Simulation summary

Crystal	System	Method	Remark	Result
4H-silicon carbide	Ge_Si-H_i, on the quasi-cubic site of Si, net spin 0 μB at charge +1 and 1 μB at charge 0, in a metastable form at charge +1	DD-r2SCAN	one charge is never the lowest (negative U); one vibration describes it poorly; from an extrapolated curve; such values missed their lab check	Huang-Rhys parameter for charge state 0, from the relaxed geometry of charge state +1 22
alpha-quartz silica	C_O-F_O, net spin 1 μB at charge +2 and 0 μB at charge +1, in a metastable form at charge +1	r2SCAN	one charge is never the lowest (negative U); a lower electronic state was found; the pair isn't bound at some charges; one vibration describes it poorly; such values missed their lab check	Huang-Rhys parameter for charge state +2, from the relaxed geometry of charge state +1 40; effective phonon frequency ħΩ for charge state +2 in the +2/+1 configuration coordinate diagram 47 meV; Huang-Rhys parameter for charge state +1, from the relaxed geometry of charge state +2 56; effective phonon frequency ħΩ for charge state +1 in the +2/+1 configuration coordinate diagram 38 meV; emission FWHM at 0 K for electron capture in charge state +2 0.57 eV